Calculated properties

| formula | symmetry | system | theory | remark | result |
|---|---|---|---|---|---|
| amorphous Si28B24N54C8H10 cell representing SiBCN with 8 at.% H | - | reaction Si-N + HF → Si-F + H-N of one molecule with one Si-N bond, one 1.8 Å Si-N bond singled out for a low TS, attacked Si center bearing 3 N and 1 C, outgoing N attached to 3 Si with its other bonds 100° and 107° from the one that breaks | transition-state theory on r2SCAN+rVV10 | not checked against measurements; the glass is a bond-switching model; the attacked bond doesn't fully break; no tunnelling or back reaction | lg A at 25 °C (prefactor A in s⁻¹, incl. ZPVE contribution) 12.1; lg A at 400 °C (prefactor A in s⁻¹, incl. ZPVE contribution) 12.0; lg A at 900 °C (prefactor A in s⁻¹, incl. ZPVE contribution) 12.0 |
| bixbyite In2O3 | - | point defect S_O, spin magnetic moments of 0 and 1 μB in charge states +2 and +1, respectively | HISS | a lower electronic state was found; one charge is never the lowest (negative U); from an extrapolated curve; such barriers missed their lab check, and real ones can be far lower | Marcus barrier for electron capture in charge state +2 0.27 eV |
| the Ir adatom on fcc Ir(331) | - | in a larger cell of 180 sites, ideal cut | RPBE | not checked against measurements | ΔEf (bulk reference) 0.74 eV |
| multilayer WSe2 with 6 layers ordered AbA, BcB, CaC, AbA, BcB, CaC from the bottom up | - | stacking written from the bottom layer up, anion sites capitalized | HSE06 on r2SCAN+rVV10 geometries | not checked against measurements | site-averaged electrostatic potential difference φ_2 − φ_1 (layers indexed bottom to top) -37.5 mV; site-averaged electrostatic potential difference φ_3 − φ_2 (layers indexed bottom to top) -46.2 mV; site-averaged electrostatic potential difference φ_4 − φ_3 (layers indexed bottom to top) -46.4 mV; site-averaged electrostatic potential difference φ_5 − φ_4 (layers indexed bottom to top) -46.6 mV; site-averaged electrostatic potential difference φ_6 − φ_5 (layers indexed bottom to top) -52.7 mV |
| CF2O* dissociation to CF2* + O* at the (111) surface of rhodium | - | - | harmonic transition-state theory on RPBE//rev-vdW-DF2 | - | log10 of the site-normalized backward rate constant in s⁻¹ at unit coverages, 300 °C 4.0; log₁₀ of the surface reaction probability per collision from the gas phase at 300 °C -15.2 |
| Mg segregated at the Σ9 (221)[1-10] symmetric tilt grain boundary in bcc Mo | - | 1 solute atom per 0.89 nm² | DFT (PBEsol) | only its sign in r2SCAN was checked against measurements | solute-induced change in the work of separation per solute atom in the Rice-Wang model, solute staying where cleavage leaves it (negative = embrittling) -0.62 eV |
| cubic Cu | Fm-3m | cleavage fracture on a (111) plane decorated with Mn_Cu substitutional defects, 1 Mn per 4 primitive in-plane unit cells (planar density 4.52 × 10¹⁴ cm⁻²), electrically neutral cell, fracture plane between layers initially 2.06 Å apart | RPBE on rescaled r2SCAN geometries | not checked against measurements | ideal work of separation to form two relaxed surfaces 2.22 J m-2 |
| Si(001)-(2×1) slab with the remaining surface sites passivated by hydrogen | - | gain peak (mostly the symmetric stretch of H bonded to B and Si) in the infrared difference spectrum (after less before, reacting groups only, field normal to the surface, 20 cm-1 line width) of the step B2H6(g) → BH3* + BH3(g) (at the two atoms of one dimer (bare Si and bare Ge)), 2.4 nm² supercell | r2SCAN+rVV10 | not checked against measurements; this method's intensities are noisy on Si and Ge, and weak ones by twofold or more; the product may have lower forms | increase in IIR per cell, reported as one line of the same peak amplitude 9.8 km/mol |
| amorphous Si3N4 with NH2 and NH surface densities of 4.3 and 4.3 nm⁻², respectively | - | C atom (in C6MoO6; bonded to O and Mo; 2.2 Å above the adsorbate-free surface's top heavy atom; one of 4 alike) of reacted Mo(CO)6 (turned into C6H2MoNO6 (with NH2 from the slab, on Si)), adsorbed at an areal density of 0.86/nm² | PBEsol ΔSCF on r2SCAN+rVV10 geometries | its lab check passed, but had no case like this; one small patch, and a learned potential made the glass; the surface is metastable, as it has a lower form; other products may be lower | C 1s core ionization energy (relative to the vacuum level of the surface with no adsorbate, calibrated using one experimental peak) 290.74 eV |
| clean (100) surface of TiN | - | reaction PhSH → SPh* + H* (by S-H scission, on the surface's metal atoms; PhSH = benzenethiol), 1.16 nm² surface unit cell | r2SCAN+rVV10 | a structure isn't fully relaxed | Bader net atomic charge of the reacting Ti at the saddle point 1.88 e; Bader net atomic charge of the reacting S at the saddle point -0.19 e; Bader net atomic charge of the reacting H at the saddle point -0.17 e |
| InGaZnO4 (amorphous, quench rate = 270 K/ps) | - | In atom (with a share of the trapped electrons; neighbours O at 2.16, 2.19 and 2.19 Å; nearest metal In at 2.85 Å; 2.6 Å from the defect) at interstitial H (charge -1; as a hydroxyl; nearest metals Ga at 2.2 Å, In at 2.6 Å, In at 2.6 Å, Zn at 2.9 Å and In at 3.4 Å) | DFT (r2SCAN) | a learned potential made the glass; it may ionize in a larger cell; metals trap two of the electrons, and in HSE06 such forms are almost never as stable as charge +1 | increase in s-electron count within the atomic sphere relative to the same atom without the defect 0.26 |
| Pca2₁ ZrO2 with 12.5% Gd on cation sites, compensated by vacancies on 3.12% of O sites | - | σ = 0, Zr28Gd4O62 SQS (one configuration), monodomain, direction 1 = longest axis, direction 3 = +P defined from the fluorite structure | DFT (PBEsol) | not checked against measurements; a more distorted form of the stress-free polar phase is lower | elastic constant C44 65 GPa; elastic constant C55 63 GPa; elastic constant C66 93 GPa |
| one Ar atom on free-standing monolayer h-BN with a triangular nine-atom hole (six B and three N) whose 9 rim atoms each carry one H | - | - | HSE06-D3(BJ) on r2SCAN+rVV10 geometries | r2SCAN+rVV10 missed its lab check on the few such cases measured | energy of physisorption (negative if energetically favourable) -0.125 eV |
| orthorhombic Si2N2O | Cmc2_1 | point defect N_O, charge +1, spin 1, about Cs symmetry, nucleus: N with 2 Si at 1.77 Å, part of the defect and with the most spin | hybrid DFT (HSE06) | HSE06, which gave the structure, may spread the hole too far | a_iso(¹⁴N) 22.1 MHz; dipolar hyperfine coupling T of ¹⁴N (A∥ = A_iso + 2T) -19.4 MHz; ¹⁴N nuclear quadrupole coupling constant -3.91 MHz; asymmetry of the EFG tensor 0.12; spin-up minus spin-down electron count in the atom's Voronoi cell 1.540 electrons; s contribution to the site's PAW-sphere spin magnetisation 0.035 electrons |
| dissociation of adsorbed CH2N into adsorbed HCN and adsorbed H on the Ru/Si-terminated (110) surface of CsCl-type RuSi | - | - | rev-vdW-DF2 | not checked against measurements | energy change of the surface reaction, each species adsorbed on its own 1.11 eV |
| dissociative electron attachment to gas-phase PH2(SiH3) forming SiH3⁻ and PH2 | - | - | B2GP-PLYP-D3(BJ)//ωB97X-D3(BJ) | not checked against measurements | thermodynamic threshold energy at 0 K 1.71 eV |
| tetragonal Ti2N | P4_2/mnm | H bound to the Ti vacancy, H coordinated by 3 Ti and 1 N | DFT (r2SCAN) | - | minimum H-Ti distance 1.84 Å; minimum H-N distance 2.35 Å; offset of the hydrogen atom from the closest occupied titanium site (perfect-crystal position) 1.74 Å; distance from H to the nearest Ti vacancy 1.8 Å |
| amorphous In-Ga oxide (In:Ga = 1:1) | - | hydroxyl's O at interstitial H (charge +1) | LAK with a full core hole on r2SCAN geometries | such values missed their lab check; a learned potential made the glass; some sites include a lasting rearrangement of the glass | mean O K-edge NEXAFS onset of the 3 sites having 3 In as bonded neighbours (threshold of 0.25 Mb, spectra broadened by 1 eV and calibrated to the experimental peak of ZnO) 533.47 eV; mean O K-edge absorption threshold energy over the 4 sites coordinated to 1 In and 1 Ga (defined at 0.25 Mb, 1 eV broadening, energy axis calibrated on the measured ZnO peak) 533.19 eV; spectral center of mass of the oxygen K-edge XAS within 528–548 eV, after 1 eV broadening and alignment to the measured ZnO peak, mean over 16 sites 539.49 eV; center of gravity of the O K-edge absorption spectrum between 528 and 548 eV (broadened by 1 eV, calibrated against the measured peak of ZnO, lowest of 16 sites) 538.89 eV; spectral centre of mass of the O K-edge absorption (528 to 548 eV, 1 eV smearing, calibrated using the measured peak of ZnO, maximum among 16 sites) 539.82 eV; 1σ spread of the O K-edge absorption centroid over 16 sites 0.29 eV |
| isolated neutral Y–In atom pair | - | lowest state found, repulsive part of V(R), classical collision of moving In with stationary Y, lab-frame projectile energy | scalar-relativistic r2SCAN | not checked against measurements | nuclear stopping cross section per target atom at a projectile energy of 229 eV 593 eV Å²; nuclear stopping cross section per target atom at a projectile energy of 687 eV 1100 eV Å²; nuclear stopping cross section per target atom at a projectile energy of 2291 eV 2060 eV Å²; nuclear stopping cross section per target atom at a projectile energy of 6874 eV 3270 eV Å² |
| Ti(OMe)4 adsorbed on α-quartz SiO2(0001) with 9.7 geminal silanols per nm² | - | adsorbed without dissociation, 0.70/nm² | r2SCAN+rVV10 | - | Q_Bader(adsorbate), net 0.03 e; vacuum-level change caused by the adsorbate -0.42 eV |
| V | Im-3m | O trapped at a vacancy, O next to 5 V, including the vacancy's formation, O taken from O2 gas | DFT (r2SCAN) | not checked against measurements; run without spin, though r2SCAN would give the crystal moments | heat of solution without zero-point correction -2.57 eV; solution energy E_sol including zero-point energy -2.52 eV |
| amorphous Ga-Zn oxide (Ga:Zn = 1:2) | - | O atom (bonded to 4 Zn; 2.68 Å from the defect) at an O vacancy holding two H (charge 0; as two H on metals; the missing O was bonded to 1 Ga and 3 Zn; nearest metals Zn at 1.6 Å, Ga at 1.9 Å, Zn at 1.9 Å, Zn at 3.0 Å and Zn at 3.2 Å) | DFT (r2SCAN) | such values missed their lab check; a learned potential made the glass | ¹⁷O C_Q 2.98 MHz; asymmetry ηQ of the quadrupole coupling tensor 0.77 |
| hexagonal ZnO | P6_3mc | Ag_Zn at the (11-20) prismatic stacking fault, 1/2[1-101] translation, in the -1 charge state | HSE06 on r2SCAN geometries | not checked against measurements | ΔE_seg (site adjacent to the fault plane, nearest position, negative = segregation favored) -0.330 eV |
| hydroxylated α-Al2O3(0001) surface with 15.3 bridging OH groups per nm² | - | C atom (in C2F3O2; bonded to 3 F and C) of the adsorbed product of the step OH* + CF3COOH → O2CCF3* + H2O, adsorbed at an areal density of 0.73/nm² | PBEsol ΔSCF on r2SCAN+rVV10 geometries | its lab check passed, but had no case like this; the product may have lower forms | C 1s core ionization energy (relative to the vacuum level of the surface with no adsorbate, calibrated using one experimental peak) 296.62 eV |
| a-InGaZnO (In:Ga:Zn = 1:1:2) | - | O atom (bonded to 2 In, 1 Ga and 1 Zn at 1.85 to 2.47 Å), defect-free, melt-quenched sample 3 | HSE06 on r2SCAN geometries | such values missed their lab check; a learned potential made the glass | ¹⁷O C_Q 1.43 MHz |
| rutile modification of TiO2 | - | (101) film at -3% biaxial strain, space group P21/c, the ideal rutile cell's axes | DFT-LDA | the same calculation in r2SCAN+rVV10 missed its lab check; r2SCAN+rVV10 missed a lab check of how strain shifts anatase's soft mode; undoped rutile TiO2 comes out much too soft | wavenumber of the soft transverse optical phonon polarised along a 125 cm⁻¹; b-axis soft-mode frequency 93 cm⁻¹; ω_soft (E ∥ c) 125 cm⁻¹; soft-mode share of the a-axis lattice permittivity 0.85; fractional soft-mode contribution to ε_ion along b 0.20; fractional soft-mode contribution to ε_ion along c 0.43 |
| a-GaZnO (Ga:Zn = 5:1) | - | metal atom (of those within 4 Å) whose 1s level changes most at an O vacancy (charge +2) | HSE06 ΔSCF on r2SCAN geometries | not checked against measurements; a learned potential made the glass; some sites include a lasting rearrangement of the glass | 1σ spread of the Ga 2p core-level binding-energy shift over 7 sites where that atom is Ga 0.51 eV |
| cubic InAs | F-43m | anti-phase boundary on the (110) plane, rigidly shifted along the boundary plane from the ideal structure, periodicity 30 Å | TASK on r2SCAN geometries | not checked against measurements | computed bandgap narrowing 0.389 eV; valence band maximum relative to that of the perfect crystal 0.368 eV; conduction band minimum relative to that of the pristine bulk -0.021 eV |
| zero-bias junction of FE Hf0.5Zr0.5O2(001) (Pca2_1) with Ti-terminated TiN(111) on both sides | - | 8 cation planes thick, ordered alloy, at -1% biaxial strain, rock-salt TiN strained to fit the film, abrupt single-domain model, polarization counted from cubic fluorite, at the interface that the polarization points toward | r2SCAN+rVV10 | not checked against measurements | distance between the film's outermost cation plane and the first electrode plane 2.63 Å; buckling Δz of the first electrode plane 0.28 Å; area-normalized Bader charge of the adjacent half-electrode 4.35 e/nm²; Bader atomic charge averaged over the film's outermost O atoms -1.33 e; furthest extent of the film's oxygen beyond its last cation layer towards the electrode 1.50 Å |
| 4-layer stack of H-MoTe2 in AbA BcB CbC BcB stacking | - | stacking written from the bottom layer up, anion sites capitalized | HSE06 on r2SCAN+rVV10 geometries | not checked against measurements | computed band gap 1.32 eV |
| t-phase ZrO2 (space group P42/nmc) with 12.5 cation% Y and 6.25 cation% Mo | - | σ = 0, single SQS configuration, Zr26Y4Mo2O64 | r2SCAN+rVV10 | this method missed its lab check; the tetragonal cell is distorted, and is tetragonal only on average | mean static relative permittivity at constant strain 34.3; smallest eigenvalue of the static εr tensor at zero strain change 23.7; intermediate principal value of the clamped static dielectric tensor 36.7; highest principal component of the static clamped-strain permittivity 42.5 |
| gas-phase EI fragmentation MoF2(OH) + e⁻ → [MoF(OH)]⁺ + F + 2e⁻ | - | - | CCSD(T)//ωB97X-D3(BJ) | not checked against measurements | thermodynamic threshold energy at 0 K 13.31 eV |